Calculated properties

Task: estimate the hybrid DFT (HSE06) result for N on B's site next to a vacancy of B in h-BN [P63/mmc] (at the measured lattice, charge 0, spin 1/2, about Cs symmetry, nucleus: B with 3 N at 1.38 to 1.55 Å, 3.7 Å from the atom with the most spin) (remark: in a test radical the isotropic part was over 25% off the all-electron value).
Answer: boron-11 hyperfine tensor eigenvalue closest to zero -1.11 MHz, boron-11 HFC principal value (second largest in magnitude) 1.90 MHz, largest-magnitude principal value of the ¹¹B hyperfine tensor 16.6 MHz and core contribution to A_iso(¹¹B) -0.40 MHz